Calculated properties

a free-standing (001) film of 6 cation layers cut from brookite (Pbca) TiO2, indexed on a 9.2 × 5.4 × 5.1 Å cell, with 1 × (O replaced by 2 F) on each face per 50 Å² cell
functional: r²SCAN on r²SCAN+rVV10 geometries
remark: not checked against measurements
surface energy (mean of both faces, relative to the crystal and free HF and H2O at 0 K): 0.5 J/m²
energy change from the bare film (per O replaced by 2 F, taking up HF and giving off H2O, negative if favorable): -2.034 eV
magnitude of the difference between its faces' vacuum levels: 0.00 eV

ScSi(1 1 1) surface (Cmcm), outer planes as cut: Sc/Sc/Si/Si at depths of 0.0/0.6/0.7/2.5 Å, axes: 4.0 × 9.9 × 3.7 Å
functional: optB88-vdW//rev-vdW-DF2
remark: not checked against measurements
surface energy (at mid-range chemical potentials): 2.2 J/m²

a free-standing (111) film of 5 cation layers cut from polar orthorhombic (Pca21) HfO2, polar axis c, with 4 H2O taken up on each face and 1 × (H⁺ taken off on the positive face and H⁺ added on the negative face) per 45 Å² cell
functional: r²SCAN+rVV10
remark: not checked against measurements
surface energy (mean of both faces, relative to the crystal and free H2O at 0 K): -0.3 J/m²
energy relative to the bulk monoclinic (P21/c) phase and free H2O at 0 K: -37.7 meV per cation
energy of the crystal that it was cut from relative to the bulk monoclinic (P21/c) phase: 44.8 meV per cation
energy change from the bare film (per cell, taking up H2O, negative if favorable): -11.535 eV

a free-standing (100) film of 8 cation layers cut from tetragonal (P42/nmc) ZrO2, indexed on a 3.6 × 3.6 × 5.2 Å cell, at +1.5% biaxial strain, bare
functional: r²SCAN+rVV10
remark: not checked against measurements; it may have no barrier to the lower form; only metastable
surface energy (mean of both faces, relative to the equally strained crystal): 1.9 J/m²
energy relative to the bulk monoclinic (P21/c) phase without strain: 654.5 meV per cation
energy above the lowest structure found for this film: 108 meV per cation
magnitude of the difference between its faces' vacuum levels: 0.00 eV